Ce$_{2}$VO$_{2}$Se$_{2}$ (C2/m); r²SCAN shifted to the HSE06 gap; b-axis refractive index at 589 nm 2.81; refractive index (589 nm, 14° from c) 2.85; 589 nm refractive index along an indicatrix axis inclined at 18° to a 3.09
silver bismuth selenide (Ag$_{5}$BiSe$_{4}$) (Immm); DFT (r2SCAN); energy above the convex hull 65 meV atom⁻¹; E$_{coh}$ per atom 2.82 eV atom⁻¹; D$_{calc}$ 7.31 g cm⁻³; energy of formation including the spin-orbit interaction -0.117 eV atom⁻¹
sodium lead indium oxide (Na$_{3}$PbIn$_{3}$O$_{8}$) (R$\bar{3}$m); DFT (r2SCAN); cell volume per atom 13.5 Å³/atom
CsAsCl$_{6}$ (C2/c); r²SCAN+rVV10; m$_{e}$* (⊥ bc) 1.2 m₀; electron mass parallel to the b-axis 2.9 m₀; electron effective mass m$_{e}$* along the c direction 3.7 m₀
SnCl$_{4}$ (stannic chloride) (P2$_{1}$/c); r²SCAN+rVV10 shifted to the HSE06 gap; refractive index in the long-wavelength limit 1.75; electronic contribution to the dielectric constant 3.07; index of refraction at 589 nm 1.79; optical birefringence (λ → ∞) 0.006; birefringence at a wavelength of 589 nm 0.007; constringence 32
cesium neptunium chloride (CsNp$_{2}$Cl$_{6}$) (C2/m); r²SCAN+rVV10 shifted to the HSE06 gap; refractive index in the long-wavelength limit 1.81; electronic contribution to the dielectric constant 3.28; index of refraction at 589 nm 1.67; optical birefringence (λ → ∞) 0.215; birefringence at a wavelength of 589 nm 0.295; absorption threshold for vertical transitions at α = 1 μm⁻¹ 1.43 eV
barium iridium palladium nitride (Ba$_{2}$IrPdN) (P4/mmm); r²SCAN+rVV10; number of electrons in occupied 5p states per Ba atom 5.9; barium 5p band centre (filled states only, Fermi level at zero) -13.24 eV; number of electrons in occupied 5d states per Ir atom 7.7; iridium 5d band centre (filled states only, Fermi level at zero) -2.62 eV; number of electrons in occupied 4d states per Pd atom 9.7; palladium 4d band centre (filled states only, Fermi level at zero) -1.75 eV
indium titanium sulfide (InTiS$_{2}$) (R$\bar{3}$m); DFT (r2SCAN); imaginary part of the interband dielectric function at 0.5 eV 22; imaginary part of the interband dielectric function at 0.75 eV 24; imaginary part of the interband dielectric function at 1 eV 29; imaginary part of the interband dielectric function at 1.25 eV 17; imaginary part of the interband dielectric function at 1.5 eV 12; imaginary part of the interband dielectric function at 2 eV 10
Re$_{2}$O$_{7}$ (dirhenium heptoxide) (P2$_{1}$2$_{1}$2$_{1}$); r²SCAN+rVV10 shifted to the HSE06 gap; index of refraction along a at a wavelength of 589 nm 2.21; b-axis refractive index at 589 nm 2.31; refractive index along the c axis at 589 nm 2.28
sodium copper zirconium sulfide (Na$_{2}$Cu$_{2}$Zr$_{3}$S$_{8}$) (C2/m); DFT (r2SCAN); electron mass parallel to the b-axis 0.34 m₀; electron effective mass perpendicular to the ab plane 8.4 m₀; conduction-band effective mass along a 22 m₀
bcc metallic lead; DFT (r2SCAN); position of the reflectivity dip 530 nm; reflectivity at the dip wavelength 64 %
Ta$_{3}$W$_{3}$Mo$_{2}$ intermetallic (Immm); DFT (r2SCAN); 400–700 nm absorption cross section per volume of a sphere in water in the small-particle limit 12 μm²/μm³; 700–1350 nm absorption cross section per volume of a sphere in water in the small-particle limit 4.3 μm²/μm³
B2 C1 Er1 Rh2 (I4/mmm); DFT (r2SCAN); imaginary part of the interband dielectric function at 3 eV 15; imaginary part of the interband dielectric function at 5 eV 6.8
MgZr$_{3}$Rh$_{2}$ intermetallic (P4mm); DFT (r2SCAN); worst-axis resistivity scaling figure of merit ρ$_{0}$ × λ 36.2 ×10⁻¹⁶ Ω m²; transport spin polarisation -3 %
cesium potassium thallium iodide (CsK$_{2}$TlI$_{4}$) (P2/m); r²SCAN+rVV10; ⟨V$_{Bader}$⟩(Cs) 40.0 Å3; ⟨V$_{Bader}$⟩(K) 23.3 Å3; ⟨V$_{Bader}$⟩(Tl) 36.3 Å3; ⟨V$_{Bader}$⟩(I) 60.4 Å3
Nb$_{6}$NiAl$_{2}$ intermetallic (P$\bar{6}$2m); DFT (r2SCAN); modulus of the aluminum nuclear quadrupole coupling e²Qq/h 7.41 MHz; highest-frequency Al NQR line 2.22 MHz
RbTl2CeI8 (P-1); r²SCAN+rVV10; formation energy from the elements -1.06 eV atom⁻¹
Sn$_{2}$(BF$_{4}$)F$_{3}$ (Pnma); r²SCAN+rVV10; hole effective mass along the b axis 6.1 m₀; hole effective mass along the a axis 7.8 m₀; c-axis hole mass m$_{h}$,c 11 m₀
lutetium tin oxide (Lu$_{5}$Sn$_{3}$O) (P6$_{3}$/mcm); DFT (r2SCAN); average imaginary part of the interband relative permittivity (800–2500 nm) 23
Ba1 Ca1 Pd1 Si3 (Fmmm); DFT (r2SCAN); minimum Pd–Si interatomic distance 2.34 Å; first-neighbor distance r(Si–Si) 2.37 Å; minimum Ca–Si interatomic distance 3.31 Å; minimum Ba–Pd interatomic distance 3.35 Å
barium cerium selenide (Ba$_{2}$Ce$_{3}$Se$_{8}$) (C2/m); hybrid DFT (HSE06); calculated lowest direct bandgap 1.87 eV; calculated band gap including spin-orbit coupling 1.73 eV
Pd$_{4}$Au$_{2}$Sn intermetallic (P1); DFT (r2SCAN); minimum Pd–Sn interatomic distance 2.65 Å; minimum Pd–Au interatomic distance 2.75 Å; first-neighbor distance r(Pd–Pd) 2.77 Å
YAsSe4 (P-1); r²SCAN+rVV10; bulk elastic modulus 21 GPa
Rb$_{2}$NaZn$_{2}$H$_{5}$C$_{4}$O$_{14}$ (P2$_{1}$/c); r²SCAN+rVV10; modulus of the sodium nuclear quadrupole coupling e²Qq/h 4.59 MHz; highest-frequency Na NQR line 2.36 MHz; principal EFG component V$_{zz}$ at the Zn site -2.02 ×10²¹ V/m²; asymmetry parameter of the electric field gradient at Zn 0.71; modulus of the zinc nuclear quadrupole coupling e²Qq/h 5.96 MHz; highest-frequency Zn NQR line 1.66 MHz